Sc3Hf3FeBi2 (P-62m, No. 189) / DFT-r2SCAN / number of electrons in occupied 3d states per Sc atom 1.8 / centre of gravity of the occupied Sc 3d states with respect to the Fermi energy -1.54 eV / number of electrons in occupied 5d states per Hf atom 3.1 / centre of gravity of the occupied Hf 5d states with respect to the Fermi energy -1.74 eV / number of electrons in occupied 3d states per Fe atom 6.7 / centre of gravity of the occupied Fe 3d states with respect to the Fermi energy -2.54 eV
Ti3Zn3O (Fd-3m, No. 227) / DFT-r2SCAN / average Ti Bader charge 1.17 e / average Zn Bader charge -0.67 e / average O Bader charge -1.50 e